Simulation summary

formula, symmetry, system, theory, remark, result
hexagonal AlLa6Sb2 (10-10) surface, "P-62m, no. 189", 14.7 Å slab, rMS-RPBEl, -, density of states within about 0.2 eV of the Fermi level 1.486 states/eV per atom
Zr5Se4, I4/m, "(110) surface, 7.3 Å film", BEEF-vdW, doubtful, density of states within about 0.2 eV of the Fermi level 0.483 states/eV per atom
cubic InCu4Pd, "F-43m, no. 216", "neutral interstitial H atom (H_{i}), relative to the pure elements, supercell of 24 atoms", DFT-r2SCAN, -, formation energy 0.37 eV
orthorhombic MgCaGe (001) surface, "Pnma, no. 62", 8.3 Å slab, HSEsol+SOC, -, electron affinity 2.37 eV
monoclinic MoWSSe3, "P2/m, no. 10", "two-dimensional (2D) nanosheet, number of layers: 2", HSE06+D3, -, cleavage energy 0.37 J/m2
monoclinic LaMg9Ca2, "C2/m, no. 12", "Cu-on-Mg substitution (Cu_{Mg}) (site 3 of 3), 1/27 substitution", DFT-PBEsol, -, density of states within about 0.4 eV of the Fermi level 0.684 states/eV per atom
tetragonal YCa8, "I4/mmm, no. 139", -, DFT-PBEsol, without LO-TO splitting, highest zone-center phonon frequency 155 cm-1
tetragonal MoZr5 (101) surface, "P4/mmm, no. 123", 6.4 Å slab, PET-MAD-S 1.6 (machine-learned potential), -, surface energy 1.92 J/m2
rhombohedral Co4IrRu2 (11-20) surface, "R3m, no. 160", 5.2 Å slab, DFT-PBEsol, -, net magnetic moment 0.92 μB/atom
tetragonal AlNiCu2Te4, "I-42m, no. 121", -, DFT-PBEsol, -, formation energy -0.13 eV/atom
Pt6Zn8Al, R-3, -, DFT-PBEsol, -, formation energy -0.45 eV/atom
L12-ordered CuAu3, -, "Rh-on-Cu substitution (Rh_{Cu}), 1/8 substitution", DFT-PBEsol, -, substitution energy 0.70 eV
GaSb, -, "slab cut parallel to the (100) plane, roughly 14 Å in thickness, outermost Sb sites occupied by Bi", vdW-DF3-opt1, -, work function 4.37 eV
hexagonal Bi2ZnSr6 (10-10) surface, "P-62m, no. 189", 15.3 Å slab, DFT-HSE06, -, density of states within about 0.2 eV of the Fermi level 0.448 states/eV per atom
orthorhombic TiScMgS4, "Imma, no. 74", "neutral Mg vacancy (V_{Mg}), calculated in a cell of 28 atoms", DFT-PBEsol, -, density of states within about 0.4 eV of the Fermi level 0.424 states/eV per atom; spin polarisation near the Fermi level 15.35 %; net spin moment of the cell 0.854 μB; largest spin moment on one atom 0.267 μB
CaWO4, I41/a, "V substituting for Ca, 1 in 8", r2SCAN+rVV10, doubtful, theoretical widest gap near the Fermi level 2.622 eV
orthorhombic MoNiO4, "Cmcm, no. 63", -, PET-OMat-S (machine-learned potential), -, shear modulus (Hill average) 40.46 GPa; Young's modulus (Hill average) 100.5 GPa; Poisson's ratio (Hill average) 0.242; longitudinal speed of sound in a polycrystal 5.098 km/s; transverse speed of sound in a polycrystal 2.973 km/s; elastic Debye temperature 415.2 K
trigonal Cu4NiCo (11-20) surface, "P3m1, no. 156", 3.7 Å slab, DFT-PBEsol, -, surface energy 2.20 J/m2
rhombohedral SnHfMn2O6, "R3, no. 146", "In-on-Mn substitution (In_{Mn}) (6-fold site), 1/8 substitution", DFT-HSE06, "doubtful: the moment doesn't fit the electron count, so bands are partly filled on this k-mesh", theoretical widest gap near the Fermi level 2.725 eV; theoretical gap between filled and empty levels 0.000 eV; net spin moment of the cell 4.25 μB; largest spin moment on one atom 4.561 μB
tetragonal AlMoTi2, "P4/mmm, no. 123", -, MACE-MPA-0 (machine-learned potential), -, bulk modulus 138 GPa
Pt4Au, I4/m, "(101) surface, 10.0 Å film", DFT-HSE06, -, density of states within about 0.2 eV of the Fermi level 0.812 states/eV per atom
rhombohedral Sr2NH, "R-3m, no. 166", -, PBEsol+D3(BJ), doubtful: it includes the strain energy of another functional's geometry, formation energy -0.80 eV/atom
orthorhombic SnSiGe2, "Pmc21, no. 26", "neutral Ge vacancy (V_{Ge}) (site 1 of 2), relative to the pure elements, supercell of 32 atoms", optPBE-vdW, doubtful: it includes the strain energy of another functional's geometry, formation energy 1.45 eV
YHf2Rh3, P4/mmm, -, r2SCAN+SOC, doubtful: it includes the strain energy of another functional's geometry, formation energy -0.92 eV/atom